DFT results

Q: What does GGA-PBEsol give for the point defect Vac_{Y} (q = 0) in Y2VIr3 in R-3m (periodic cell with 24 atoms)?
A: The density of states within about 0.4 eV of the Fermi energy is 0.660 states/eV per atom.